Computed values

With r2SCAN meta-GGA, we obtain for ZrPdAl2 (space group Cmcm, no. 63) a Bader volume averaged over Zr sites of 15.7 Å³, a Bader volume averaged over Pd sites of 28.5 Å³ and a Bader volume averaged over Al sites of 12.0 Å³.
Calculations on SrRhIrP2 (space group I-4m2, no. 119) with r2SCAN meta-GGA yield a Bader volume averaged over Sr sites of 18.7 Å³, a Bader volume averaged over Rh sites of 16.4 Å³, a Bader volume averaged over Ir sites of 19.3 Å³ and a Bader volume averaged over P sites of 19.2 Å³.
Calculations on Ti3Nb2Sn (space group Cmmm, no. 65) with r2SCAN meta-GGA yield a Bader volume averaged over Ti sites of 12.5 Å³, a Bader volume averaged over Nb sites of 21.8 Å³ and a Bader volume averaged over Sn sites of 25.9 Å³.
Calculations on Fr2HfTe3O12 (space group R-3m) with r2SCAN meta-GGA yield a Bader volume averaged over Fr sites of 37.3 Å³, a Bader volume averaged over Hf sites of 9.8 Å³, a Bader volume averaged over Te sites of 8.4 Å³ and a Bader volume averaged over O sites of 14.1 Å³.
Calculations on SrCu4Al6 (space group P-6m2) with r2SCAN meta-GGA yield a Bader volume averaged over Sr sites of 17.9 Å³, a Bader volume averaged over Cu sites of 22.8 Å³ and a Bader volume averaged over Al sites of 11.1 Å³.
With r2SCAN+rVV10, we obtain for La3Au3Bi4 (space group I-43d, no. 220) a Bader volume averaged over La sites of 22.9 Å³, a Bader volume averaged over Au sites of 26.0 Å³ and a Bader volume averaged over Bi sites of 32.3 Å³.
Calculations on KP2TeO8 (space group P-3, no. 147) with r2SCAN meta-GGA yield a Bader volume averaged over K sites of 21.9 Å³, a Bader volume averaged over P sites of 3.0 Å³, a Bader volume averaged over Te sites of 11.0 Å³ and a Bader volume averaged over O sites of 16.4 Å³.
With r2SCAN+U, we obtain for Cs3CaCu2F9 (space group C2, no. 5) a Bader volume averaged over Cs sites of 30.1 Å³, a Bader volume averaged over Ca sites of 11.7 Å³, a Bader volume averaged over Cu sites of 9.8 Å³ and a Bader volume averaged over F sites of 14.2 Å³.
With r2SCAN+rVV10, we obtain for La2Fe3 (space group P-3m1, no. 164) a Bader volume averaged over La sites of 31.5 Å³ and a Bader volume averaged over Fe sites of 17.0 Å³.
Calculations on CaHfGe2O7 (space group C2, no. 5) with r2SCAN meta-GGA yield a Bader volume averaged over Ca sites of 12.3 Å³, a Bader volume averaged over Hf sites of 10.2 Å³, a Bader volume averaged over Ge sites of 7.7 Å³ and a Bader volume averaged over O sites of 15.5 Å³.
With r2SCAN meta-GGA, we obtain for CoCu3Ga6 (space group P3m1, no. 156) a Bader volume averaged over Co sites of 12.9 Å³, a Bader volume averaged over Cu sites of 13.2 Å³ and a Bader volume averaged over Ga sites of 15.2 Å³.
Calculations on Rb2KAsBr6 (space group Fm-3m, no. 225) with r2SCAN+rVV10 yield a Bader volume averaged over Rb sites of 34.2 Å³, a Bader volume averaged over K sites of 18.8 Å³, a Bader volume averaged over As sites of 15.1 Å³ and a Bader volume averaged over Br sites of 42.7 Å³.
Calculations on Ba3Pt4In4 (space group Immm, no. 71) with r2SCAN meta-GGA yield a Bader volume averaged over Ba sites of 24.8 Å³, a Bader volume averaged over Pt sites of 29.4 Å³ and a Bader volume averaged over In sites of 21.7 Å³.
Calculations on Al(SO4)F (space group C2/c, no. 15) with r2SCAN meta-GGA yield a Bader volume averaged over Al sites of 3.1 Å³, a Bader volume averaged over S sites of 3.2 Å³, a Bader volume averaged over O sites of 14.3 Å³ and a Bader volume averaged over F sites of 12.8 Å³.
Calculations on Sc3CoSi2 (space group Pnma, no. 62) with r2SCAN meta-GGA yield a Bader volume averaged over Sc sites of 11.8 Å³, a Bader volume averaged over Co sites of 17.6 Å³ and a Bader volume averaged over Si sites of 26.7 Å³.
With r2SCAN meta-GGA, we obtain for Pd2GeO6 (space group Pnnm, no. 58) a Bader volume averaged over Pd sites of 11.0 Å³, a Bader volume averaged over Ge sites of 6.2 Å³ and a Bader volume averaged over O sites of 10.9 Å³.